Computed values

* CoCp(CO)2 adsorbed on bare rutile SnO2(110), coverage 0.78 per nm², intact: r2SCAN+rVV10 shortest Co-Sn bond length between adsorbate and surface 2.68 Å, shortest C-O bond length between adsorbate and surface 1.42 Å, largest change in cobalt-carbon bond length on adsorption 0.224 Å, largest change in carbon-oxygen bond length on adsorption 0.040 Å, largest-magnitude change in C-C bond length on adsorption (signed) 0.018 Å